First-principles data

- KAgO2 (Cmcm, No. 63): LDA net spin moment 0.00 μB/atom
- Pd15Tl4Pb (P4/mmm): r2SCAN net spin moment 0.00 μB/atom
- K5Au9 (R3m, No. 160): r2SCAN net spin moment 0.00 μB/atom
- Ca2Zn2TiN4 (C2/m, No. 12): r2SCAN net spin moment 0.00 μB/atom
- Ca3Ta2Mo2O12 (Pm): r²SCAN+U net spin moment 0.00 μB/atom
- Cs4CuO4 (C2/m): r²SCAN+rVV10 (remark: the magnetic order is undecided) net spin moment 0.11 μB/atom
- Eu2HF3 (P21/m): r2SCAN (remark: the magnetic order is undecided) net spin moment 2.33 μB/atom
- Li2Fe4O7 (P21): r²SCAN+U net spin moment 0.00 μB/atom